r²SCAN+rVV10 gives SiMe3(NMe2) adsorbed on 4H-SiC(000-1), with one H on each top C atom (coverage 1.02 per nm², intact) a min. nonbonded d(N···H), N in adsorbate, H in surface of 2.51 Å.